| crystal | space group | system | theory | result |
|---|---|---|---|---|
| CdZnS$_{2}$ | #160 | [0001] axis strained uniaxially by -1.6% | DFT (PBEsol) | ΔE vs. the undeformed cell 1.772 meV/atom; uniaxial stress σ (positive in tension) -1.486 GPa |
| Sn$_{5}$Ge$_{2}$Si$_{3}$ | #44 | ε$_{biax}$ = -2.4% in the (100) plane, all other strains zero | HISS | ΔE vs. the undeformed cell 17.21 meV/atom; average in-plane stress (σ$_{xx}$ + σ$_{yy}$)/2 (tensile > 0) -4.448 GPa |
| La$_{2}$Ir$_{2}$Ni | #71 | (001) biaxial strain, ε = +4.5% | PET-OMat-S (machine-learned potential) | ΔE vs. the undeformed cell 47.56 meV/atom; average in-plane stress (σ$_{xx}$ + σ$_{yy}$)/2 (tensile > 0) 7.430 GPa |
| Ge2Si | Imm2 | -3% uniaxial strain along [001] | r2SCAN meta-GGA | ΔE vs. the undeformed cell 7.168 meV/atom; uniaxial stress σ (positive in tension) -3.364 GPa |
| LiCuGa$_{2}$Se$_{4}$ | #121 | [100] axis strained uniaxially by +0.5% | PET-OMAD-S (machine-learned potential) | ΔE vs. the undeformed cell 0.073 meV/atom; uniaxial stress σ (positive in tension) 0.208 GPa |
| Ta$_{2}$AlCo$_{5}$ | #21 | [100] axis strained uniaxially by +1.2% | EAM (force field) | ΔE vs. the undeformed cell 1.184 meV/atom; uniaxial stress σ (positive in tension) 2.386 GPa |
| indium gallium zinc oxide (InGaZnO$_{4}$) | #160 | (0001) biaxial strain, ε = -2% | DFT (PBEsol) | ΔE vs. the undeformed cell 8.699 meV/atom; average in-plane stress (σ$_{xx}$ + σ$_{yy}$)/2 (tensile > 0) -6.005 GPa |
| β′-molybdic anhydride | #14 | under +4.5% shear between [010] and [001] | PET-MAD-S 1.6 (machine-learned potential) | ΔE vs. the undeformed cell 6.866 meV/atom; τ 2.183 GPa |
| SiSn | P-6m2 | +1.6% biaxial strain in the (0001) plane, other dimensions held | MACE-MPA-0 (machine-learned potential) | ΔE vs. the undeformed cell 5.439 meV/atom; average in-plane stress (σ$_{xx}$ + σ$_{yy}$)/2 (tensile > 0) 1.877 GPa |
| strontium carbonate (SrCO$_{3}$) | #160 | +2% [1$\bar{1}$00] uniaxial strain, lateral dimensions fixed | PBEsol+D3(BJ) | ΔE vs. the undeformed cell 2.554 meV/atom; uniaxial stress σ (positive in tension) 3.298 GPa |
| BeGeN$_{2}$ | #122 | (001) biaxial strain, ε = +1.6% | DFT (PBEsol) | ΔE vs. the undeformed cell 4.668 meV/atom; average in-plane stress (σ$_{xx}$ + σ$_{yy}$)/2 (tensile > 0) 5.199 GPa |
| stannic sulfide (SnS$_{2}$) | #166 | +4.5% [1$\bar{1}$00] uniaxial strain, lateral dimensions fixed | r2SCAN+D3(BJ) | ΔE vs. the undeformed cell 17.85 meV/atom; uniaxial stress σ (positive in tension) 5.244 GPa |